formula, space group, case, theory, calculated band-gap energy [eV], experiment
Sr2Zn2GeSn, P-6m2, with the lattice vectors of Ba2Zn2GeSn, HISS, 0.0, -
LiCuS, P6_3/mmc, -, DFT (LDA), 1.0, "LiCuS (phase not stated): optical gap 2.5 eV (assuming forbidden direct transition, sputtered film, optical transmission and reflection)"